Calculated properties

ωB97X-D3(BJ) run on the transition state of the gas-phase protolysis Pt(OH)F5 + H2O → Pt(OH)2F4 + HF, triplet path, step 2 of 2 finished: r(Pt–F) of the scissile bond = 2.48 angstrom, Mayer bond order of the reaction's scissile Pt–F bond = 0.19, r(H–O) of the scissile bond = 3.39 angstrom, Mayer bond order of the reaction's scissile H–O bond = 0.00, Pt–O separation for the bond created by the reaction = 2.73 angstrom, Mayer bond order of the Pt–O bond formed in the reaction = 0.18
PBE0-D3(BJ)//ωB97X-D3(BJ) run on gaseous BH(tBu)2, name: bis(tert-butyl)borane (remark: not checked against measurements; more diffuse functions might bind the anion more; the ion is at best metastable) finished: EA (adiabatic) = -0.18 eV, first VDE of the corresponding monoanion = 0.20 eV